r2SCAN+rVV10 run on Sr6Sn2ON [Fm-3m] finished: N(EF) with SOC = 0.45 per eV per atom